First-principles data

formula & system & theory & remark & result \\
\hline
the reaction Sc(Me-amd)2* → Sc(Me-amd)* + Me-amd* on Sc/Si-terminated ScSi(010) (axes c < a < b) & Me-amd: N,N'-dimethylacetamidinate & RPBE//rev-vdW-DF2 & this method puts whole depositions too far uphill & reaction energy E_rxn, non-interacting separate adsorbates 0.85 eV \\
the reaction Ni(CH3CH(CH2)CH3)Cl* + H* → NiCl* + CH3CH(CH3)CH3* on Al-terminated NiAl(100) & - & r2SCAN+rVV10//rev-vdW-DF2 & this method puts whole depositions too far uphill & reaction energy E_rxn, non-interacting separate adsorbates 0.52 eV \\
Al(CH3)2(ads) → Al(CH3)(ads) + CH3(ads) on η2-phase CuAl(001), Al/Cu-terminated, Miller indices referred to axes b < c < a & - & r2SCAN+rVV10//rev-vdW-DF2 & this method puts whole depositions too far uphill & reaction energy E_rxn, non-interacting separate adsorbates 0.06 eV \\
reaction AlCl* → Al* + Cl* on Al/Cu-terminated θ-CuAl2(101) & - & r2SCAN+rVV10//rev-vdW-DF2 & this method puts whole depositions too far uphill & reaction energy E_rxn, non-interacting separate adsorbates -0.15 eV \\
surface reaction AlH(CH3)2_ad → Al(CH3)2_ad + H_ad on Al-terminated Al3Ti(110) in the presence of 10.0 coadsorbed Cl per nm² & lateral cell area: 1.4 nm² & RPBE//rev-vdW-DF2 & this method puts whole depositions too far uphill; the surface itself rearranges; an adsorbed state may be short-lived; the layer rearranges into a lower form than its reference; the layer has a lower arrangement that the search missed; may include a further rebuilding of the surface & reaction energy E_rxn, non-interacting separate adsorbates -0.77 eV \\
reaction Co(EtCp)2* + H* → Co(EtCp)* + EtCpH* on Co/Si-terminated CoSi2(110) & EtCpH: 1-ethylcyclopentadiene & r2SCAN+rVV10//rev-vdW-DF2 & this method puts whole depositions too far uphill & reaction energy E_rxn, non-interacting separate adsorbates -2.09 eV \\
W(110) with a terrace Br density of 0.9 per nm² & etch step *WBr4 + *Br → WBr5(g) (the W is an adatom, and takes Br from the terrace), A = 1.13 nm² per surface cell & rev-vdW-DF2//r2SCAN+rVV10 & not checked against measurements; the open-shell product is less sure & overall reaction energy to the desorbed products 7.23 eV \\
a-SnO2 & reaction Sn-O + H2O → Sn-OH + H-O of one molecule with one Sn-O bond, one bond selected for low E_product, r = 1.97 Å, θ(Sn–O–Sn) = 142°, nearest neighbors of attacked Sn: 5 O, of leaving O: 2 Sn & PBE0-D3(BJ) on r2SCAN+rVV10 geometries & the same calculation in r2SCAN+rVV10 missed its lab check on reaction energies; a learned potential made the glass; other bonds change too; the search is unsure in glasses with a metal; the attacked bond doesn't fully break & reaction energy ΔE referenced to the isolated molecule and the bare glass, negative if favorable -1.65 eV \\